Calculated properties

- beta-Si3N4 in P63/m, Pd on Si's site, charge -1, spin 3/2, about Cs symmetry, nucleus: N with 2 Si at 1.68 Å and 1 Pd at 2.03 Å, 2.03 Å from the atom with the most spin: r2SCAN on HSE06 geometries (remark: the ground state is unsure) quadrupole coupling eQVzz/h of ¹⁴N -2.00 MHz, net spin on the atom (in its Voronoi cell) 0.270 electrons
- aluminum nitride, Hf_Al-V_Al associate, charge 0, spin 1, about Cs symmetry, nucleus: N with 4 Al at 1.89 to 1.90 Å, 2.89 Å from the atom with the most spin, mean of 2 alike: r2SCAN on HSE06 geometries quadrupole coupling eQVzz/h of ¹⁴N -0.07 MHz, net spin on the atom (in its Voronoi cell) 0.036 electrons
- h-boron nitride, B_N-V_N associate, at the measured lattice, charge 0, spin 1/2, about Cs symmetry, nucleus: N with 3 B at 1.39 to 1.44 Å, 2.51 Å from the atom with the most spin: r2SCAN on HSE06 geometries quadrupole coupling eQVzz/h of ¹⁴N -1.05 MHz, net spin on the atom (in its Voronoi cell) 0.039 electrons
- gallium(III) nitride, Ir_Ga, charge 0, spin 1, about Cs symmetry, nucleus: N with 3 Ga at 1.92 to 1.93 Å and 1 Ir at 2.13 Å, 2.13 Å from the atom with the most spin: r2SCAN on HSE06 geometries quadrupole coupling eQVzz/h of ¹⁴N 0.30 MHz, net spin on the atom (in its Voronoi cell) 0.204 electrons